DFT results

With HSE06 ΔSCF on r²SCAN geometries, we obtain for an O atom (of a hydroxyl; neighbours In at 2.12 Å (which has 6 O), In at 2.27 Å (4 O), In at 2.48 Å (6 O); H at 0.987 Å; 0.99 Å from the defect) at interstitial H (charge -1; as a hydroxyl; nearest metals In at 2.3 Å, Zn at 2.4 Å, In at 2.5 Å, Zn at 2.5 Å and In at 2.7 Å) in amorphous indium gallium zinc oxide with an atomic ratio of In:Ga:Zn = 4:1:1 (remark: a learned potential made the glass; it may ionize in a larger cell; metals trap two of the electrons, and in HSE06 such forms are almost never as stable as charge +1; without the cell's charged background, about 0.2 eV higher per unit of positive charge) an O 1s XPS binding energy shift vs. the mean over O atoms in the defect-free film of 0.63 eV.
Calculations on an O atom (bonded to 2 Si at 1.62 to 1.64 Å with an angle of 127°; 2.3 Å from the defect's centre; 2.3 Å into the amorphous SiO2 from the interface) at an O vacancy (charge 0; 0.6 Å into the amorphous SiO2 from the interface) in a stack of SiO2/Si(110) with HSE06 ΔSCF (remark: atoms' shifts narrowly missed their lab check; one small model of the interface) yield a ΔBE(O 1s) vs. the interior mean of defect-free amorphous SiO2 of -0.50 eV.
Calculations on an O atom (in C5HF6O2; bonded to C, and to Zn of the surface) of reacted hexafluoroacetylacetone (enol) (split into C5HF6O2 (on In and Zn) and H (on O)) on bare amorphous InGaZnO4 substrate (adsorbate coverage of 0.86 per nm²) with r²SCAN ΔSCF on r²SCAN+rVV10 geometries (remark: not checked against measurements; one small patch, and a learned potential made the glass; other products may be lower) yield a core-level O 1s binding-energy shift (relative to O bonded to C in gaseous Hhfac) of -0.62 eV, an initial-state part of the O 1s shift (relative to O bonded to C in gaseous Hhfac) of 0.82 eV and a final-state (screening) part of the O 1s shift (relative to O bonded to C in gaseous Hhfac) of -1.44 eV.
With r²SCAN ΔSCF on r²SCAN+rVV10 geometries, we obtain for an O atom (in C5HF6O2, which has no bond to the surface; bonded to C; accepting an H bond from N; one of 2 alike) of reacted hexafluoroacetylacetone (enol) (split into C5HF6O2 (with no bond to the surface) and H (on N)) on a-Si3N4 with 4.3 NH2/nm² and 4.3 NH/nm² (adsorbate coverage of 0.86 per nm²) (remark: not checked against measurements; one small patch, and a learned potential made the glass; the surface is metastable, as it has a lower form; other products may be lower) a core-level O 1s binding-energy shift (relative to O bonded to C in gaseous Hhfac) of -3.67 eV, an initial-state part of the O 1s shift (relative to O bonded to C in gaseous Hhfac) of -2.45 eV and a final-state (screening) part of the O 1s shift (relative to O bonded to C in gaseous Hhfac) of -1.22 eV.
Calculations on an O atom (neighbours Ga at 1.88 Å (which has 4 O), In at 2.05 Å (5 O), Zn at 2.18 Å (5 O), In at 2.22 Å (6 O)) in amorphous indium gallium zinc oxide with an atomic ratio of In:Ga:Zn = 10:1:1 (defect-free, melt-quenched sample 4) with LAK ΔSCF on r²SCAN geometries (remark: not checked against measurements; a learned potential made the glass) yield an O 1s XPS binding energy shift vs. the mean over O atoms in the defect-free film of 0.15 eV.
With PBEsol ΔSCF on r²SCAN geometries, we obtain for a vacancy of O in wurtzite ZnO (P63mc) (charge +2, atom: O with 4 Zn at 1.90 to 2.01 Å, 3.2 Å from the defect) (remark: such values missed their lab check) a binding-energy shift of the O 1s photoemission peak from its position in the defect-free material of 0.95 eV.
Calculations on an O atom (in C2H3O; bonded to C, and to Si of the surface) of reacted acetic acid (split into C2H3O (on Co and Si) and OH (on Si)) on clean CoSi2(111) surface with Si–Co–Si trilayer termination (adsorbate coverage of 0.91 per nm²) with r²SCAN ΔSCF on r²SCAN+rVV10 geometries (remark: not checked against measurements; other products may be lower) yield an O 1s binding energy shift relative to O bonded to C in gas-phase AcOH (work function of the adsorbate-free surface added) of -1.18 eV, an O 1s XPS shift due to initial-state effects, relative to C-bound O in AcOH vapor, after adding the work function of the surface without adsorbate of 2.50 eV and a final-state term of ΔBE(O 1s) vs. O bonded to C in gas-phase AcOH, after adding the work function Φ of the adsorbate-free surface of -3.68 eV.
With LAK ΔSCF on r²SCAN geometries, we obtain for an O atom (of a hydroxyl; neighbours Zn at 2.00 Å (which has 4 O), Ga at 2.01 Å (6 O), In at 2.31 Å (6 O); H at 0.975 Å; 0.98 Å from the defect) at interstitial H (charge -1; as a hydroxyl; nearest metals Ga at 2.4 Å, In at 2.4 Å, Zn at 2.5 Å, Zn at 2.7 Å and In at 3.1 Å) in amorphous indium gallium zinc oxide with an atomic ratio of In:Ga:Zn = 2:2:1 (remark: a learned potential made the glass; metals trap two of the electrons, and in HSE06 such forms are almost never as stable as charge +1; includes a lasting rearrangement of the glass; without the cell's charged background, about 0.2 eV higher per unit of positive charge) an O 1s XPS binding energy shift vs. the mean over O atoms in the defect-free film of 1.32 eV.
With PBEsol ΔSCF on r²SCAN+rVV10 geometries, we obtain for an O atom (in C7H9O2Si; bonded to C and Si; accepting an H bond from O) of the adsorbed product of the step O-SiPh(OMe)2* + H2O → O-SiPh(OH)(OMe)* + MeOH (earlier: SiPh(OMe)3 binds at O-H and loses OMe as MeOH) on α-cristobalite SiO2(101) with 4.9 single silanols per nm² (coverage 0.61 per nm²) (remark: not checked against measurements; the product may have lower forms) a core-level O 1s binding-energy shift (relative to O bonded to C and Si in gaseous SiPh(OMe)3) of 0.15 eV.
Calculations on an O atom (bonded to 1 Si at 1.64 Å and 2 Hf at 2.00 to 2.35 Å; 3.4 Å from the defect's centre; at the interface) at an O vacancy (charge 0; 0.2 Å into the monoclinic HfO2 from the interface) in a stack of m-HfO2(001) on a-SiO2 with PBEsol ΔSCF on HSE06 geometries (remark: atoms' shifts narrowly missed their lab check; one small model of the interface) yield an E_B(O 1s, with defect) − E_B(O 1s, same atom without defect) of 0.05 eV, an initial-state component of the O 1s CLS vs. the same atom in the defect-free cell of 0.05 eV and an O 1s ΔBE, final-state part (with defect minus without, same atom) of 0.00 eV.
Calculations on an O atom (bonded to C, and to Ru of the surface) of intact adsorbed acetone on Ru(0001) slab with an ordered (2×2) overlayer of O adatoms in threefold hcp positions (¼ monolayer) (adsorbate coverage of 0.99 per nm²) with RPBE ΔSCF on r²SCAN+rVV10 geometries (remark: not checked against measurements) yield a core-level O 1s binding-energy shift (relative to O bonded to C in gaseous acetone, after adding the adsorbate-free surface's work function) of -0.89 eV.
With PBEsol ΔSCF on r²SCAN geometries, we obtain for C on Al's site next to interstitial H in α-Al2O3 (R-3c) (charge +2, atom: O with 1 H at 1.01 Å and 3 Al at 1.88 to 1.91 Å, 1.0 Å from the defect) (remark: such values missed their lab check) a binding-energy shift of the O 1s photoemission peak from its position in the defect-free material of 2.36 eV.